DFT results

When Cl in place of Ir at the IrAl(110) / TaN(0001) (WC-type, Ta-terminated) coincidence interface (one impurity atom per 1.14 nm², near-coincidence match of 9:16 surface cells, in-plane rotation 5.9°, misfit accommodated by straining TaN -0.4% and -4.2%) is calculated with RPBE (remark: the same calculation in r2SCAN missed its lab check; an idealized interface, with no sites tried inside the TaN; the conductor would break within itself first), the Rice-Wang change in the work of separation per solute atom (negative if embrittling) (solute on the IrAl fracture surface) is -3.23 eV. When O segregated at the Σ5 (310)[001] symmetric tilt grain boundary in bcc Mo (1 solute atom per 0.78 nm²) is calculated with r2SCAN meta-GGA (remark: only its sign was checked against measurements), the Rice-Wang change in the work of separation per solute atom (negative if embrittling) (solute at its most stable site on either fracture surface) is -2.14 eV and the change in the work of separation per area (solute at its most stable site on either fracture surface) is -0.44 J/m². We ran r2SCAN meta-GGA on W segregant at the Ti-terminated Rh(111)/TiN(111) coincidence interface (one impurity atom per 1.00 nm², near-coincidence match of 16:13 surface cells, in-plane rotation 13.9°, misfit accommodated by straining TiN -0.4% and -0.4%) (remark: this method missed its lab check; an idealized interface, with no sites tried inside the TiN; the conductor would break within itself first) and found that its Rice-Wang change in the work of separation per solute atom (negative if embrittling) (solute on the Rh fracture surface) is -0.58 eV and its change in the work of separation per area (solute on the Rh fracture surface) is -0.09 J/m². When Ti at the coincidence interface of Mo(110) with TiN(001) (one solute atom per 0.84 nm², matched at 12:10 surface cells, rotated by 26.2°, TiN strained by -1.9% and -4.1%) is calculated with DFT (PBEsol) (remark: the same calculation in r2SCAN missed its lab check; an idealized interface, with no sites tried inside the TiN; the fracture surfaces are metastable), the Rice-Wang change in the work of separation per solute atom (negative if embrittling) (solute on the TiN fracture surface) is 3.62 eV.